At the DFT-r2SCAN level, FeNi3 in I4/mmm shows a mean interband ε2 from 800 to 2500 nm of 28. According to DFT-r2SCAN, tetragonal intermetallic Pd₄Pt₄Al in I4/mmm, #139 has a resistivity times mean free path along worst axis of 7.81 ×10⁻¹⁶ Ω m². At the DFT-r2SCAN level, tetragonal ordered Sr₂CuW₀.₈Mo₀.₂O₆ in I4/m, #87 shows a nearest neighbours (Mo–O) of 1.92 Å, a nearest neighbours (W–O) of 1.92 Å, a nearest neighbours (Cu–O) of 1.96 Å and a nearest neighbours (Sr–O) of 2.63 Å. At the r2SCAN+rVV10 level, monoclinic zinc aluminum chloride (ZnAl₂Cl₈) in C2/m, #12 shows an electron density of states mass of 0.88 m_e, an effective density of conduction states at 300 K of 2.1e+19 per cm³, a distance to the next conduction band of 1.34 eV, a hole mass of 4.3 m_e, a hole density of states mass of 7.1 m_e and an effective density of valence states at 300 K of 4.7e+20 per cm³.